| crystal | symmetry | functional | result |
|---|---|---|---|
| HfZr2I6 | No. 11 | DFT-HSE06 | calculated least direct gap 0.75 eV |
| Mn2Rh4AlSi | No. 123 | DFT-r2SCAN | formation energy -0.83 eV/atom |
| CoAsO4 | No. 63 | r2SCAN+U | volume 11.4 Å³/atom |
| lead titanate | No. 99 | DFT-HSE06 | calculated band gap 2.90 eV |
| Ni3CuH2 | No. 65 | DFT-r2SCAN | magnetic moment 0.10 μB/atom |
| epsilon-lutetium sulfide | - | DFT-PBE | magnetic moment 0.00 μB/atom |
| Cr2WMoO8 | C2 | DFT-r2SCAN | magnetic moment 0.00 μB/atom |
| VCoP | No. 62 | DFT-r2SCAN | calculated band gap 0.00 eV |
| MnNi5Pd2 | No. 71 | DFT-PBE | volume 12.4 Å³/atom |
| potassium hexafluoropalladate(IV) | No. 164 | DFT-r2SCAN | magnetic moment 0.00 μB/atom |
| Gd2NbB6 | No. 191 | DFT-PBE | shear modulus 178 GPa; Young's modulus 409 GPa |
| VW4C5 | No. 166 | DFT-r2SCAN | formation energy -0.18 eV/atom |